First-principles data

| Crystal | Symmetry | System | Functional | Remark | Result |
|---|---|---|---|---|---|
| Cd2Ge2P3As | C2 | - | HISS | - | atomic volume 22.7 A^3/atom |
| InLiAs | P-3m1 | - | r²SCAN+rVV10 | - | calculated direct band gap 0.243 eV |
| MoSSe | Cm | (100) in-plane biaxial strain of +2.25%, no out-of-plane cell relaxation | GW (G0W0@r²SCAN) | - | calculated direct band gap 1.699 eV |
| CdNiYSi2 | I-4m2 | - | MACE-MPA-0 (machine-learned potential) | without LO-TO splitting | highest-frequency Γ mode without LO–TO splitting 443 cm^-1 |